DFT results

We ran PBEsol on Ti2NbSn (space group Cmcm, #63) and found that its B0 is 139 GPa. When LaAu2Zn3 (space group P6/mmm) is calculated with r2SCAN, the B0 is 100 GPa. Experimentally, Fe0.8Ni0.2 (alloy, ε (hcp), P63/mmc) has a bulk modulus of 171.8 GPa (high-pressure phase, extrapolated to zero pressure, diamond-anvil XRD). We ran r2SCAN on Fe4Ni (space group Fmmm, #69) and found that its B0 is 181 GPa. We ran r2SCAN on Sr2Mn2CuAs2O2 (space group I-4m2, #119) and found that its B0 is 79 GPa. When CuZn2GaTe4 (space group I-42m, #121) is calculated with r²SCAN+rVV10, the B0 is 55 GPa. When Ba4InBi4 (space group P42/nmc, #137) is calculated with r2SCAN, the B0 is 28 GPa. When Ir4Cu2B3 (space group Amm2, #38) is calculated with r2SCAN, the B0 is 267 GPa. We ran r²SCAN+rVV10 on LuPdGa (space group Pnma, #62) and found that its B0 is 117 GPa. We ran r²SCAN+rVV10 on Ta8Ru (space group I4/mmm, #139) and found that its B0 is 221 GPa. When MnSb2O6 (space group P321, #150) is calculated with r²SCAN+U, the B0 is 159 GPa. We ran r²SCAN+rVV10 on PbCu2CdTe3S (space group Cm) and found that its B0 is 52 GPa. We ran r2SCAN on Mg3Ni2Ge (space group Fd-3m, #227) and found that its B0 is 93 GPa. We ran r2SCAN on CaMnO2 (space group R-3m, #166) and found that its B0 is 137 GPa. We ran r2SCAN on Sc2PtGe (space group P21/m, #11) and found that its B0 is 112 GPa. We ran r2SCAN on Cs2Zr(BO3)2 (space group R-3m, #166) and found that its B0 is 46 GPa. When Nb3Se2 (space group I4/mmm, #139) is calculated with r2SCAN, the B0 is 59 GPa. We ran r²SCAN+D4 on Y4As3 (space group I-43d) and found that its B0 is 72 GPa. When In4Sb2S9 (space group P21/m, #11) is calculated with r2SCAN, the B0 is 24 GPa. When Tl2SnCl6 (space group Fm-3m, #225) is calculated with r2SCAN, the B0 is 18 GPa. When NiTaO4 (space group I41md, #109) is calculated with r²SCAN+U, the B0 is 190 GPa. When TiMnGa2 (space group P4/mmm, #123) is calculated with r2SCAN, the B0 is 108 GPa. When Y7In3N2 (space group Cmmm, #65) is calculated with r2SCAN, the B0 is 77 GPa. When ScHfRh2 (space group I4/mmm, #139) is calculated with r2SCAN, the B0 is 169 GPa. We ran r2SCAN on Lu3S4 (space group I4/mmm, #139) and found that its B0 is 87 GPa. We ran r2SCAN on Ni3PdSi4 (space group P21/m, #11) and found that its B0 is 176 GPa. When Ba2AsCl (space group R-3m, #166) is calculated with r²SCAN+rVV10, the B0 is 30 GPa. When LaIn3 (space group Pm-3m, #221) (ISPIN = 1) is calculated with r2SCAN, the B0 is 55 GPa. When Rb2InTe2 (space group P21/c, #14) is calculated with r²SCAN+rVV10, the B0 is 15 GPa. We ran r²SCAN+U on Ca2MnTiO6 (space group P21/c) and found that its B0 is 194 GPa. When A15 Zr3Au is calculated with r2SCAN, the B0 is 124 GPa. When Hf3Co8Zn (space group R3m, #160) is calculated with r2SCAN, the B0 is 175 GPa. We ran r2SCAN on marcasite-type RuSb2 (space group Pnnm, #58) and found that its B0 is 126 GPa.